First-principles data

PET-MAD-S 1.6 (machine-learned potential) gives AgScYZn in P4mm (remark: without LO-TO splitting) a maximum zone-center phonon frequency (no LO-TO splitting) of 195 cm⁻¹.

PBE0 gives Ag2Cl6SnSr in R3 (remark: without LO-TO splitting) a maximum zone-center phonon frequency (no LO-TO splitting) of 219 cm⁻¹.

rVV10 predicts that HfSSe in P3m1 ((0001) biaxial strain, ε = -1%) (remark: without LO-TO splitting) has a maximum zone-center phonon frequency (no LO-TO splitting) of 312 cm⁻¹.

LDA predicts that ordered InAs0.25Sb0.75 in P3m1 (remark: without LO-TO splitting) has a maximum zone-center phonon frequency (no LO-TO splitting) of 211 cm⁻¹.

PBEsol predicts that Be2Si2PAs3 in C2 (remark: without LO-TO splitting) has a maximum zone-center phonon frequency (no LO-TO splitting) of 575 cm⁻¹.

r2SCAN predicts that MgPb2Se4Sn in Pm (remark: without LO-TO splitting) has a maximum zone-center phonon frequency (no LO-TO splitting) of 293 cm⁻¹.

PBEsol predicts that Cs2Mg3S8Zr2 in P-1 (remark: without LO-TO splitting) has a maximum zone-center phonon frequency (no LO-TO splitting) of 390 cm⁻¹.

r2SCAN predicts that Hg2SeTe2Zn in Imm2 (at a pressure of 4.5 GPa) (remark: without LO-TO splitting) has a maximum zone-center phonon frequency (no LO-TO splitting) of 205 cm⁻¹.

HSE06 gives B19 MoPt ((010) biaxial strain, ε = -0.8%) (remark: without LO-TO splitting) a maximum zone-center phonon frequency (no LO-TO splitting) of 237 cm⁻¹.

optB88-vdW predicts that IrLaZn in P-6m2 (remark: without LO-TO splitting) has a maximum zone-center phonon frequency (no LO-TO splitting) of 231 cm⁻¹.

r2SCAN gives MgSc2Se in R-3m (remark: without LO-TO splitting) a maximum zone-center phonon frequency (no LO-TO splitting) of 273 cm⁻¹.

SevenNet-0 (machine-learned potential) predicts that Hf3Pb in Cmcm (remark: doubtful; without LO-TO splitting) has a maximum zone-center phonon frequency (no LO-TO splitting) of 112 cm⁻¹.

PBEsol gives L12 Ni3Fe in Pm-3m (-3% uniaxial strain along [110]) (remark: without LO-TO splitting) a maximum zone-center phonon frequency (no LO-TO splitting) of 314 cm⁻¹.

r²SCAN+D3(BJ) predicts that ordered InSe0.25S0.75 in Cm ((100) biaxial strain, ε = +0.5%) (remark: without LO-TO splitting) has a maximum zone-center phonon frequency (no LO-TO splitting) of 307 cm⁻¹.

PBEsol predicts that CaMnO8Se2 in C2/m (fixed CaMnS2O8 cell) (remark: without LO-TO splitting) has a maximum zone-center phonon frequency (no LO-TO splitting) of 921 cm⁻¹.

PET-OMat-S (machine-learned potential) predicts that AlCl6Cs2Li in P-3m1 (remark: without LO-TO splitting) has a maximum zone-center phonon frequency (no LO-TO splitting) of 396 cm⁻¹.

PBEsol predicts that Co2CuNb3 in P-3m1 (remark: without LO-TO splitting) has a maximum zone-center phonon frequency (no LO-TO splitting) of 259 cm⁻¹.

r2SCAN predicts that GeMgSr in Pnma (remark: without LO-TO splitting) has a maximum zone-center phonon frequency (no LO-TO splitting) of 252 cm⁻¹.

r2SCAN predicts that ordered Zr0.5Ti0.5NiCuIn in P-4m2 (remark: without LO-TO splitting) has a maximum zone-center phonon frequency (no LO-TO splitting) of 237 cm⁻¹.

r2SCAN predicts that Hf2MoSiC4 in P3m1 (+1.5% uniaxial strain along [1-100]) (remark: without LO-TO splitting) has a maximum zone-center phonon frequency (no LO-TO splitting) of 779 cm⁻¹.

PET-MAD-S 1.6 (machine-learned potential) gives C2TiV2 in R-3m (remark: without LO-TO splitting) a maximum zone-center phonon frequency (no LO-TO splitting) of 629 cm⁻¹.

HSE03 gives Mg3Co2Ga in P4/mmm (remark: doubtful: it relaxed to a cell whose proportions differ from the given one's by over 8%; without LO-TO splitting) a maximum zone-center phonon frequency (no LO-TO splitting) of 262 cm⁻¹.

PBEsol gives NbPS in Immm (remark: without LO-TO splitting) a maximum zone-center phonon frequency (no LO-TO splitting) of 445 cm⁻¹.

PBEsol predicts that VCrPt4 in Pmmm (+1.5% uniaxial strain along [010]) (remark: without LO-TO splitting) has a maximum zone-center phonon frequency (no LO-TO splitting) of 244 cm⁻¹.